Computed values

With HSE06 (relaxed in HSE06), we obtain for amorphous InGaZnO4 containing an H_i defect (168-atom supercell, sample 5, EF at the CBM, referenced to ½H2) (remark: a learned potential made the glass; not checked against measurements; includes a lasting rearrangement of the glass) a defect formation energy at the lowest-energy site (q = -1, OH beside two trapped electrons) of -0.54 eV.